Within DFT-PBE, ordered Sn0.125Si0.375Ge0.5 (P-4m2) (uniaxial [001] strain of -1.6%) (remark: doubtful: the gap is so narrow that the bands may be inverted) is found to have a conduction-band effective mass of 0.29 m_e.
Within PW91, SnSi3C2Ge2 (Cm) is found to have an electronic density of states near the Fermi level (within about 0.2 eV) of 0.098 states/eV per atom.
NaBiHf2O6 (P4mm) was studied in MACE-MPA-0 (machine-learned potential), where its frequency of the lowest Γ-point optical mode (negative values denote imaginary frequencies) equals -31.85 cm⁻¹.
Within TPSS, Fe3Pd2 (Fmmm) (fixed Fe3Co2 cell) is found to have an electronic density of states near the Fermi level (within about 0.2 eV) of 0.890 states/eV per atom, a spin polarisation in the vicinity of the Fermi level of 6.58 % and a maximum local spin moment of 2.344 μB.
Hf2TaMoSi4 (Pmm2) was studied in DFT-PBEsol, where its calculated density equals 9.610 g/cc, its ⟨d_NN⟩ equals 2.626 Å, its a-axis lattice constant equals 3.298 Å, its cell length b equals 7.989 Å, its cell length c equals 4.894 Å and its average of the 12 shortest interatomic distances from the Hf site equals 2.885 Å.
Na4Mg2SeS3 (Fmm2) (uniaxial [010] strain of +4.5%) was studied in DFT (LDA), where its cell volume per atom equals 25 Å^3/atom.
Within PET-OMat-S (machine-learned potential), Y2VPO8 (I-4m2) (-3% biaxial (001) strain at constant perpendicular cell length) is found to have an elastic strain energy of 21.61 meV atom⁻¹ and a mean in-plane stress σ_∥ (positive = tensile) of -9.747 GPa.
Ti3SiO8 (Cmmm) (sheared by +3.6% between the [010] and [100] axes) was studied in rigid-ion Morse (force field), where its elastic strain energy equals 4.402 meV atom⁻¹ and its τ_shear equals 3.946 GPa.